DFT results

formula & space group & case & theory & result \\
\hline
Mo5CuAl2 & P-4m2 & - & r2SCAN & resistivity at 300 K 102.3 μΩ cm \\
Hg4RhNi & I4/mmm & - & HSE06 & density of states within about 0.4 eV of the Fermi level 0.315 states/eV per atom; highest zone-centre vibration of the computed cell 204.6 cm⁻¹ \\
Ca2Cu4Se3S & Cm & - & r2SCAN+rVV10 & volume 18.6 Å³/atom \\
ZrRh2Pd & P4/mmm & on the lattice of TiRh2Pd & r2SCAN & resistivity at 300 K 10.1 μΩ cm \\